First-principles data

Formula & Method & Result \\
\hline
W Σ3(111) GB with S substituting for W at the tight site in a 2× supercell & r2SCAN & ΔE_seg per defect -2.60 eV; grain boundary formation energy 1.42 J/m^2; excess volume Vex 0.535 Å; specific resistance 1.434 fΩ m² \\
(213̄0) GB in Ru with S inserted in interstice 1 & LDA (Quantum ESPRESSO, on a learned potential's structure) & ΔE_seg per defect -2.89 eV; grain boundary formation energy 0.55 J/m^2 \\
Σ13(510) grain boundary in copper with carbon segregated to interstitial site 2 & r²SCAN (VASP, on a learned potential's structure, mesh ang: 45) & ΔE_seg per defect -0.77 eV \\
a Σ19(116) grain boundary in W with Cl for its roomy atom & r²SCAN (our DFT code, on a learned potential's structure, mesh ang: 32) & ΔE_seg per defect -3.09 eV \\